xenotime YPO4 (I41/amd), holes
functional: r²SCAN + SOC
Seebeck coefficient at 600 K (doping 1e+18 per cm³): 801 μV/K
Seebeck coefficient at 600 K (doping 1e+19 per cm³): 603 μV/K
Seebeck coefficient at 600 K (doping 1e+20 per cm³): 407 μV/K
Seebeck coefficient at 600 K (doping 1e+21 per cm³): 228 μV/K

Pt2Ge3 (Pnma), holes
functional: r²SCAN + SOC
remark: The undoped crystal's own electrons and holes change the coefficient by 10 μV/K or more up to 10²¹ per cm³ at 300 K, up to 10²¹ at 600 K and up to 10²¹ at 900 K, and the second set's often at heavier doping and lower temperature too. Those values, of which some even have their sign reversed, hang on the overlap, and on giving electrons and holes the same relaxation time
Seebeck coefficient at 600 K (doping 1e+18 per cm³): -5 μV/K
Seebeck coefficient at 600 K (doping 1e+19 per cm³): -5 μV/K
Seebeck coefficient at 600 K (doping 1e+20 per cm³): -5 μV/K
Seebeck coefficient at 600 K (doping 1e+21 per cm³): -3 μV/K

Ag6Mo2O7ClF3 (P3m1), conduction electrons
functional: r²SCAN + SOC
Seebeck coefficient at 600 K (doping 1e+18 per cm³): -565 μV/K
Seebeck coefficient at 600 K (doping 1e+19 per cm³): -368 μV/K
Seebeck coefficient at 600 K (doping 1e+20 per cm³): -181 μV/K
Seebeck coefficient at 600 K (doping 1e+21 per cm³): -42 μV/K

Zr2TiSnO8 (P2), conduction electrons
functional: HSE06 + SOC
Seebeck coefficient at 600 K (doping 1e+18 per cm³): -750 μV/K
Seebeck coefficient at 600 K (doping 1e+19 per cm³): -552 μV/K
Seebeck coefficient at 600 K (doping 1e+20 per cm³): -354 μV/K
Seebeck coefficient at 600 K (doping 1e+21 per cm³): -161 μV/K

Sr2ScGaS5 (Cmc21), holes
functional: HSE06 + SOC
Seebeck coefficient at 600 K (doping 1e+18 per cm³): 677 μV/K
Seebeck coefficient at 600 K (doping 1e+19 per cm³): 479 μV/K
Seebeck coefficient at 600 K (doping 1e+20 per cm³): 286 μV/K
Seebeck coefficient at 600 K (doping 1e+21 per cm³): 121 μV/K

Cu3NbTe3S (R3m), holes
functional: r²SCAN + SOC
remark: The undoped crystal's own electrons and holes change the coefficient by 10 μV/K or more up to 10¹⁸ per cm³ at 900 K, and the second set's often at heavier doping and lower temperature too. Those values hang on the gap, and on giving electrons and holes the same relaxation time. r2SCAN usually makes a gap too narrow. HSE06 gives these bands a gap of 1.39 eV
Seebeck coefficient at 600 K (doping 1e+18 per cm³): 485 μV/K
Seebeck coefficient at 600 K (doping 1e+19 per cm³): 291 μV/K
Seebeck coefficient at 600 K (doping 1e+20 per cm³): 133 μV/K
Seebeck coefficient at 600 K (doping 1e+21 per cm³): 87 μV/K

zavaritskite (bismuthyl fluoride), holes
functional: r²SCAN + SOC
Seebeck coefficient at 600 K (doping 1e+18 per cm³): 759 μV/K
Seebeck coefficient at 600 K (doping 1e+19 per cm³): 561 μV/K
Seebeck coefficient at 600 K (doping 1e+20 per cm³): 363 μV/K
Seebeck coefficient at 600 K (doping 1e+21 per cm³): 173 μV/K

YScGe2O7 (C2), holes
functional: HSE06 + SOC
Seebeck coefficient at 600 K (doping 1e+18 per cm³): 749 μV/K
Seebeck coefficient at 600 K (doping 1e+19 per cm³): 551 μV/K
Seebeck coefficient at 600 K (doping 1e+20 per cm³): 354 μV/K
Seebeck coefficient at 600 K (doping 1e+21 per cm³): 170 μV/K